Simulation summary

Crystal; System; Theory; Remark; Result
an N vacancy near the interface of amorphous Al2O3 on amorphous Si3N4; 4.1 Å into the amorphous Si3N4 from interface 2, at a site bonded to 2 Si; HSE06; "one site in one model; this method missed its lab check"; effective correlation energy U (charge 0) 0.05 eV
H_i near the a-ZrO2/a-Al2O3 interface; host a-Al2O3, depth from interface 2: 4.7 Å, bonded neighbors: 1 O at q = +1, 2 Al at q = -1; HSE06; "one site in one model; its depth differs with its charge; this method missed its lab check"; effective correlation energy U (charge 0) -3.29 eV
an O vacancy near the interface of amorphous La2O3 on amorphous SiO2; 6.1 Å into the amorphous La2O3 from interface 1, at a site bonded to 4 La; HISS; "one site in one model; a nearby site is lower; a lower state of another sort isn't counted; includes a wider rearrangement of the stack; not converged with the cell's size; a lower structure may be missing; the same calculation in HSE06 missed its lab check"; effective correlation energy U (charge +1) 0.68 eV
an O vacancy near the interface of HfO2/SiO2 on Si(001) (model 2); 0.6 Å into the amorphous SiO2 from interface 3, the second interface of SiO2 with HfO2, at a site bonded to 1 Hf + 1 Si; r2SCAN; "one site in one model; a nearby site is lower; a lower state of another sort isn't counted; the same calculation in HSE06 missed its lab check"; effective correlation energy U (charge +1) 0.12 eV
O vacancy near the Al2O3/In-terminated InAs(001) interface; 4.5 Å into the amorphous Al2O3 from interface 2, the lower cation-terminated (001) face of InAs against Al2O3, at a site bonded to 3 Al; HISS; "one site in one model; includes a wider rearrangement of the stack; a nearby site is lower; a lower state of another sort isn't counted; a lower structure may be missing; the same calculation in HSE06 missed its lab check"; effective correlation energy U (charge +1) -2.59 eV
interstitial O near the interface of Al2O3 on GaN(0001); 2.2 Å into the GaN from interface 1, the Ga face, (0001), of GaN against Al2O3, bonded to 4 Ga at charge +2, bonded to 3 Ga at charge -2; r2SCAN; "one site in one model; includes a wider rearrangement of the stack; the defect moves or rebonds away from this site; its depth differs with its charge; the same calculation in HSE06 missed its lab check"; "effective correlation energy U (charge +1) 0.93 eV; effective correlation energy U (charge 0) 1.18 eV"
interstitially incorporated H close to where an amorphous HfO2 film meets a single layer of WSe2; 0.3 Å into monolayer WSe2 from interface 1, bonded to 1 O in charge state +1 and to 1 Hf in charge state -1; r²SCAN+rVV10; "one site in one model; the same calculation in HSE06 missed its lab check"; effective correlation energy U (charge 0) -2.83 eV
single arsenic vacancy near the interface of fully strained Al0.25Ga0.75As on (001)-oriented GaAs; depth 6.4 Å in GaAs from interface 1, 4 Ga nearest neighbours; HISS; "one site in one model; the same calculation in HSE06 missed its lab check"; "effective correlation energy U (charge +2) -0.20 eV; effective correlation energy U (charge +1) 0.94 eV; effective correlation energy U (charge 0) -0.09 eV"
interstitial H near the Si(001)/HfO2 interface; 0.5 Å into the Si from interface 2, the lower (001) face of Si against HfO2, bonded to 1 O at charge +1, bonded to 2 Hf at charge -1; TASK; "one site in one model; its depth differs with its charge; the same calculation in HSE06 missed its lab check"; effective correlation energy U (charge 0) -2.33 eV
near-interface V_Ge in a SiO2/Si0.75Ge0.25(110) stack (Si0.75Ge0.25 strained to the Si lattice); Si0.75Ge0.25 side of interface 1, d = 4.8 Å, NN = 1 Ge + 3 Si; TASK; "one site in one model; a nearby site is lower; a lower state of another sort isn't counted; the carrier is trapped on other atoms nearby; the same calculation in HSE06 missed its lab check"; "effective correlation energy U (charge 0) 0.71 eV; effective correlation energy U (charge -1) 0.21 eV"
an Al vacancy near the interface of pseudomorphic Al0.25Ga0.75N on GaN(0001); 3.5 Å into the Al0.25Ga0.75N from interface 2, the N face, (000-1), of GaN against Al0.25Ga0.75N, at a site bonded to 4 N; TASK; "one site in one model; the defect moves or rebonds away from this site; the same calculation in HSE06 missed its lab check"; effective correlation energy U (charge +3) 1.12 eV
In on Hf's site near the interface of amorphous HfO2 on amorphous InGa3Zn2O8; 5.7 Å into the amorphous HfO2 from interface 2, at a site bonded to 7 O; r2SCAN; "one site in one model; includes a wider rearrangement of the stack; involves a charge at which the stack's own anions bond to each other; not converged with the cell's size; the same calculation in HSE06 missed its lab check"; effective correlation energy U (charge 0) -0.83 eV
O_i near the a-Al2O3/a-SiO2 interface; on the amorphous SiO2 side of interface 1 at 5.6 Å, 1 O + 1 Si neighbours in the +1 state and 2 Si in the -2 state; r2SCAN; "one site in one model; not converged with the cell's size; the same calculation in HSE06 missed its lab check"; effective correlation energy U (charge -1) -0.62 eV
nitrogen on the oxygen site near the interface of a-Al2O3 on a-InGa3Zn2O8; z = 6.3 Å into a-InGa3Zn2O8 (z = 0 at interface 1), bonding neighbors: 1 Ga, 2 In, 1 Zn; TASK; "one site in one model; includes a wider rearrangement of the stack; not converged with the cell's size; its depth differs with its charge; the same calculation in HSE06 missed its lab check"; effective correlation energy U (charge +1) -0.39 eV
Fe interstitial near the SiO2/Si(001) interface (model 2); 1.5 Å into the Si from interface 1, bonded to 4 O at charge +2, bonded to 6 Si at charge -2; HISS; "one site in one model; includes a wider rearrangement of the stack; the defect moves or rebonds away from this site; a charge may be bound only by the small cell; its depth differs with its charge"; effective correlation energy U (charge +1) 1.45 eV
an Al vacancy near the interface of pseudomorphic Al0.5Ga0.5N on GaN(0001); 1.0 Å into the Al0.5Ga0.5N from interface 2, the N face, (000-1), of GaN against Al0.5Ga0.5N, at a site bonded to 4 N; TASK; "one site in one model; the same calculation in HSE06 missed its lab check"; "effective correlation energy U (charge -1) 0.46 eV; effective correlation energy U (charge -2) 0.36 eV"
interstitial oxygen in amorphous indium gallium zinc oxide (In:Ga:Zn = 3:1:2); where the defect of charge 0 is a peroxide species, first O coordinated to Zn at 1.99 Å and In at 2.29 and 2.36 Å, second to In at 2.15 and 2.48 Å; HISS; "a learned potential made the glass; not checked against measurements, and a related check on crystals missed; a single hole may be bound too weakly; one site in one model"; effective correlation energy U -0.80 eV
interstitial oxygen in amorphous indium gallium zinc oxide (In:Ga:Zn = 1:1:2); site whose relaxed q = 0 state is a peroxy group, bonds in Å: first O to Ga 1.93 and Zn 2.04, second O to Ga 1.89 and Zn 1.97; DD-PBE0; "a learned potential made the glass; not checked against measurements, and a related check on crystals missed; a single hole may be bound too weakly; one site in one model; includes a lasting rearrangement of the glass"; effective correlation energy U -0.58 eV
nitrogen on the oxygen site near the interface of a-Al2O3 on a-InGaZnO4; 1.4 Å from interface 2 in a-Al2O3, coordinated by 3 Al; TASK; "one site in one model; includes a wider rearrangement of the stack; not converged with the cell's size; an unsure charge correction; the same calculation in HSE06 missed its lab check"; "effective correlation energy U (charge +4) 1.68 eV; effective correlation energy U (charge +3) -1.14 eV"
O interstitial defect in the vicinity of the monoclinic HfO2(001)/a-SiO2 interface; host a-SiO2, depth from interface 1: 5.5 Å, bonded neighbors: 1 O at q = +2, 2 Si at q = -2; HISS; "one site in one model; includes a wider rearrangement of the stack; the defect moves or rebonds away from this site; not converged with the cell's size; its depth differs with its charge; the same calculation in HSE06 missed its lab check"; effective correlation energy U (charge -1) -2.82 eV
interstitial C near the interface of SiO2 on 4H-SiC(1-100); 1.1 Å into the amorphous SiO2 from interface 1, bonded to 1 C + 1 O at charge +2, bonded to 1 O at charge -2; TASK; "one site in one model; includes a wider rearrangement of the stack; its rebonding leaves an atom further out short of a bond; the same calculation in HSE06 missed its lab check"; "effective correlation energy U (charge +1) 1.86 eV; effective correlation energy U (charge 0) 1.48 eV; effective correlation energy U (charge -1) 0.42 eV"
interstitial H near the Ge(001)/HfO2 interface; 3.8 Å into the amorphous HfO2 from interface 1, the upper (001) face of Ge against HfO2, bonded to 1 O at charge +1, bonded to 3 Hf at charge -1; HSE06; "one site in one model; includes a wider rearrangement of the stack; its rebonding leaves an atom further out short of a bond; its depth differs with its charge; this method missed its lab check"; effective correlation energy U (charge 0) -2.14 eV
an As vacancy near the interface of pseudomorphic In0.5Ga0.5P on GaAs(001); 7.7 Å into the GaAs from interface 1, at a site bonded to 4 Ga; TASK; "one site in one model; the defect moves or rebonds away from this site; not converged with the cell's size; the same calculation in HSE06 missed its lab check"; "effective correlation energy U (charge -1) 0.44 eV; effective correlation energy U (charge -2) -0.43 eV"
interstitial molecular O2 in amorphous indium gallium oxide (In:Ga = 1:5); averaged over void-adjacent sites; HSE06 (relaxed in HSE06); "a learned potential made the glass; not checked against measurements, and a related check on crystals missed"; effective correlation energy U 0.36 eV
a-InGaZnO4:O_i; at a site where it rests at charge 0 as a peroxide ion, with O bonded to Ga at 2.04 Å, Zn at 2.16 Å, In at 2.27 Å, and O bonded to Ga at 2.06 Å, Ga at 2.15 Å, In at 2.42 Å; r2SCAN; "a learned potential made the glass; not checked against measurements, and a related check on crystals missed; a single hole may be bound too weakly; one site in one model; includes a lasting rearrangement of the glass; a lower form of another sort isn't counted"; effective correlation energy U -0.57 eV
interstitial C near the interface of amorphous HfO2 on amorphous InGaZn4O7; 4.5 Å into the amorphous InGaZn4O7 from interface 2, bonded to 3 O at charge +4, bonded to 1 Ga + 2 O at charge +2; HSE06; "one site in one model; includes a wider rearrangement of the stack; the defect moves or rebonds away from this site; not converged with the cell's size; this method missed its lab check"; effective correlation energy U (charge +3) -0.70 eV
interstitial molecular O2 in amorphous indium zinc oxide (In:Zn = 1:1); at a site beside a void where it rests at charge 0 as a triplet O2 molecule, with O bonded to no metal, and O bonded to In at 2.41 Å, In at 2.62 Å; DD-PBE0; "a learned potential made the glass; not checked against measurements, and a related check on crystals missed; one site in one model"; effective correlation energy U 0.90 eV
V_O near the a-Al2O3/β-Ga2O3(-201) interface; 3.4 Å from interface 1 in a-Al2O3, coordinated by 3 Al; r2SCAN; "one site in one model; a lower structure may be missing; the same calculation in HSE06 missed its lab check"; effective correlation energy U (charge +1) -0.66 eV
interstitial H near the interface of pseudomorphic Si on Si0.75Ge0.25(001); 2.7 Å from interface 1 inside Si0.75Ge0.25, charge-dependent bonding: 2 Si at +1, 1 Si at -1; TASK; "one site in one model; the same calculation in HSE06 missed its lab check"; effective correlation energy U (charge 0) -0.14 eV
nitrogen vacancy (V_N) in the vicinity of the Si3N4/Si(111) interface; 1.2 Å from interface 1 in a-Si3N4, coordinated by 3 Si; TASK; "one site in one model; the defect moves or rebonds away from this site; the same calculation in HSE06 missed its lab check"; effective correlation energy U (charge 0) -1.63 eV
a-La2O3/a-HfO2 interface with a nearby oxygen vacancy; 5.4 Å from interface 1 in a-HfO2, coordinated by 3 Hf; HISS; "one site in one model; not converged with the cell's size; a lower structure may be missing; the same calculation in HSE06 missed its lab check"; effective correlation energy U (charge +1) -0.61 eV
an O vacancy near the interface of amorphous HfO2 on monolayer WS2; 3.0 Å into the amorphous HfO2 from interface 2, at a site bonded to 4 Hf; HISS; "one site in one model; a nearby site is lower; a lower state of another sort isn't counted; a lower structure may be missing; the same calculation in HSE06 missed its lab check"; effective correlation energy U (charge +1) 0.19 eV